With r²SCAN molecular dynamics, we obtain for a recoiling Te atom in Sb2Te3 (tetradymite structure, bonded to 3 Sb, 140-atom cell at 0 K, at r2SCAN+rVV10's lattice, kicked along [0.09 0.91 -1 0.08], 16° from pointing at a bonded neighbour, on a line that passes 0.8 Å from the Sb atom 2.9 Å ahead) (remark: not checked against measurements; from the kinematics of one head-on collision with a free atom) a kinematic threshold energy Eth of incident Xe ions for any lasting lattice damage of 16.4 eV and an electron beam energy threshold for any lasting displacement damage of 601 keV.
Calculations on a PKA on the Sb sublattice of GaSb in #216 (144-atom simulation box at 0 K, 4 bonded Ga neighbours, knock-on along [0.17 -1 0.01] at 48° to the direction towards one of them, Ga atom 4.8 Å forward along the recoil axis and 1.8 Å off it) with r²SCAN molecular dynamics (remark: not checked against measurements; from the kinematics of one head-on collision with a free atom) yield a kinematic threshold energy Eth of incident Xe ions for any lasting lattice damage of 15.0 eV and an electron beam energy threshold for any lasting displacement damage of 543 keV.
With r²SCAN molecular dynamics, we obtain for a recoiling Ga atom in GaN in P63mc (wurtzite structure, bonded to 4 N, 192-atom cell at 0 K, kicked about 3° off the line of one of its bonds, towards that neighbour, 3° from pointing at a bonded neighbour, 108° from the c axis, on a line that passes 0.1 Å from the N atom 1.9 Å ahead) (remark: not checked against measurements; from the kinematics of one head-on collision with a free atom) a kinematic threshold energy Eth of incident Xe ions for any lasting lattice damage of 28.7 eV and an electron beam energy threshold for any lasting displacement damage of 540 keV.
Calculations on a recoiling Si atom in Si2N2O (sinoite structure, axes c < b < a, bonded to 3 N and 1 O, 200-atom cell at 0 K, kicked about 3° off [100], 59° from pointing at a bonded neighbour, on a line that passes 1.5 Å from the N atom 0.9 Å ahead) with r²SCAN molecular dynamics (remark: this method missed its lab check in oxides; a lower window of damage may have been missed; from the kinematics of one head-on collision with a free atom) yield a kinematic threshold energy Eth of incident Xe ions for any lasting lattice damage of 84.6 eV and an electron beam energy threshold for any lasting displacement damage of 439 keV.
With r²SCAN molecular dynamics, we obtain for a PKA on the N sublattice of BN (hexagonal BN structure, atom with 3 B neighbours, 192 atoms at 0 K, lattice from r2SCAN+rVV10, recoil direction [0.76 -1 0.24 -0.22] (24° from a bond), passing 0.6 Å from the B atom 1.3 Å along the path) (remark: not checked against measurements; from the kinematics of one head-on collision with a free atom) a kinematic threshold energy Eth of incident Xe ions for any lasting lattice damage of 89.3 eV and an electron beam energy threshold for any lasting displacement damage of 170 keV.